First-principles data

r²SCAN+rVV10 predicts that K2NaPmBr6 (P21/c) has a formation energy of -2.03 eV per atom.

r²SCAN gives CeNi2P2 (I4/mmm) a formation energy of -1.07 eV per atom.

r²SCAN gives Ca2Ni3 (Cmce) a formation energy of -0.11 eV per atom.

r²SCAN+U gives TlPbPuBr6 (P-31c) a formation energy of -1.46 eV per atom.

r²SCAN+rVV10 gives RbCeS2Cl (P21/m) a formation energy of -2.04 eV per atom.

r²SCAN gives Pd14GaGe (Amm2) a formation energy of -0.18 eV per atom.

r²SCAN gives Zr3Mn2Au (P4/mmm) a formation energy of -0.21 eV per atom.

r²SCAN gives BaPm2PdO5 (P4/mbm) a formation energy of -2.89 eV per atom.

r²SCAN predicts that Zr2Ni3Si (P63/mmc) has a formation energy of -0.64 eV per atom.

r²SCAN predicts that Y2Zn6Al (C2/m) has a formation energy of -0.37 eV per atom.

r²SCAN gives Sc2GeTe (R3m) a formation energy of -1.11 eV per atom.

r²SCAN predicts that Mg2CuAu5 (Pbam) has a formation energy of -0.37 eV per atom.

r²SCAN gives Zr4Ga2Al9Si (Pmmm) a formation energy of -0.51 eV per atom.

r²SCAN+rVV10 predicts that PbUHfS6 (P-31c) has a formation energy of -1.28 eV per atom.

r²SCAN predicts that ordered BaGe0.5Si1.5 (Fmmm) has a formation energy of -0.42 eV per atom.

r²SCAN gives Mg2Ni2In3 (C2/m) a formation energy of -0.17 eV per atom.

r²SCAN gives Y3ZrAl8 (R3m) a formation energy of -0.57 eV per atom.

r²SCAN gives YPdZn (P-62m) a formation energy of -0.76 eV per atom.

r²SCAN gives Y5Ir2Au (I4/mcm) a formation energy of -0.81 eV per atom.

r²SCAN predicts that NaAg4F7 (P1) has a formation energy of -1.55 eV per atom.

r²SCAN+rVV10 gives Ba6SbSe4 (Cmcm) a formation energy of -2.01 eV per atom.

r²SCAN gives Y2BiPaO8 (P2/m) a formation energy of -3.04 eV per atom.

r²SCAN+rVV10 gives Ba2ThBe2As4 (C2/m) a formation energy of -1.10 eV per atom.

r²SCAN+rVV10 gives RbYPo2 (R-3m) a formation energy of -1.38 eV per atom.

r²SCAN predicts that LiCe3SiS7 (P63) has a formation energy of -1.96 eV per atom.

r²SCAN predicts that Heusler Ni2HfGa has a formation energy of -0.55 eV per atom.

r²SCAN predicts that IrPtZn2 (P4/mmm) has a formation energy of -0.42 eV per atom.

r²SCAN+U predicts that Rb2PuI2Br4 (C2/m) has a formation energy of -1.70 eV per atom.

r²SCAN gives PtAu2F8 (P21/c) a formation energy of -1.18 eV per atom.

r²SCAN predicts that TlLa2SbO7 (Imma) has a formation energy of -2.48 eV per atom.

r²SCAN gives Y10Ga3Sb3 (P-62m) a formation energy of -0.87 eV per atom.

r²SCAN gives Cu8Ga3 (C2/m) a formation energy of -0.10 eV per atom.